DFT results

PET-OMAD-S (machine-learned potential) gives HfSn2PtS8 in C2/m (-3% biaxial strain in the (100) plane) (remark: without LO-TO splitting) a highest-frequency Γ mode without LO–TO splitting of 332 cm⁻¹.